First-principles data

When Ga2O3 (C2/m) is measured, the band gap is 4.8 eV (approximate). At the DFT (PBEsol) level, gallium(III) oxide [P63/mmc] shows a calculated largest gap near E_F of 2.079 eV and a calculated ε(lowest unoccupied) − ε(highest occupied) of 2.079 eV.
At the DFT (PBEsol) level, Lu5ScIn2O [I4mm] shows a formation energy from the elements of -0.90 eV atom⁻¹.
According to PET-OMat-S (machine-learned potential), a neutral Ni_{Pd} center (next to 2 Ni, 2 Pd and 8 Pt) in Pt4Pd3Ni [C2/m] (32-atom simulation cell, with respect to the elemental phases) has a formation enthalpy of -0.04 eV.
According to DFT (PBEsol), CsCuSe [Cmcm] has a V/N of 35.3 Å³/atom.
At the optB88-vdW level, CaRhZn2 [Cmcm] (remark: doubtful: it includes the strain energy of another functional's geometry) shows a formation energy from the elements of -0.47 eV atom⁻¹.
At the PBEsol+DMFT level, MnRhCoZn [F-43m] shows a largest screened d-shell local moment in the paramagnetic phase of 3.333 Bohr magnetons and a highest instantaneous on-site magnetic moment of the d electrons of 3.542 Bohr magnetons.
According to r²SCAN+D3(BJ), a Sn_{Bi} center in Mg2ScBiO6 [R3] (1 out of 4) has a ΔE_sub of -0.61 eV.
At the mBEEF level, BeHg3S4 [Amm2] shows a calculated electronic band gap of 0.70 eV.